orthorhombic perovskite yttrium scandate by r²SCAN => r2SCAN work of adhesion to Ag(001) 0.59 J/m2, r2SCAN interface energy with Ag(001) 1.84 J/m2, ratio of work of adhesion to work of cohesion for the interface with Ag(001) (DFT-r2SCAN) 0.30